DFT results

N vacancy near the interface of Si3N4 on the polar faces of Al0.25Ga0.75N, 3.3 Å into the Al0.25Ga0.75N from interface 2 (N-face (000-1) Al0.25Ga0.75N against Si3N4), site bonded to 1 Al + 3 Ga; TASK (remark: one site in one model; a metastable level in HSE06; not converged with the cell's size; the same calculation in HSE06 missed its lab check); E_t − E_v (+3/+2), Al0.25Ga0.75N: 0.33 eV
Ga dangling bond (backed by three N) with added H near the interface of SiO2 on the polar faces of Al0.25Ga0.75N, 0.5 Å from interface 1 on the Al0.25Ga0.75N side, metal-face Al0.25Ga0.75N(0001) in contact with SiO2; HSE06 (remark: one site in one model; a metastable level; a lower structure may be missing; a nearby site is lower; a lower state of another sort isn't counted; this method missed its lab check); E_t − E_v (+1/0), Al0.25Ga0.75N: 0.88 eV
V_N near the interface of coherently strained Al0.25Ga0.75N on GaN(0001), 1.0 Å deep in Al0.25Ga0.75N, from interface 1 (Ga-polar (0001) GaN against Al0.25Ga0.75N), 4-fold Ga coordinated; HSE06 (remark: one site in one model; a metastable level; this method missed its lab check); E_t − E_v (+2/+1), Al0.25Ga0.75N: 0.63 eV; E_CBM(Al0.25Ga0.75N) − ε(+2/+1): 3.08 eV
Al2O3/Al0.25Ga0.75N(0001) interface with a nearby oxygen vacancy, Al0.25Ga0.75N(000-1)/a-Al2O3, N face, interface 2, 1.1 Å into a-Al2O3, site coordinated by 3 Al; HSE06 (remark: one site in one model; one charge is only metastable; the glass itself may hold the carrier; the defect moves or rebonds away from this site; not converged with the cell's size; this method missed its lab check); E_t − E_v (-1/-2), Al0.25Ga0.75N: 4.33 eV; E_CBM(Al0.25Ga0.75N) − ε(-1/-2): -0.62 eV; thermodynamic transition level ε(-1/-2) relative to the valence band maximum of amorphous Al2O3: 5.27 eV; E_c − E(-1/-2), amorphous Al2O3: 0.17 eV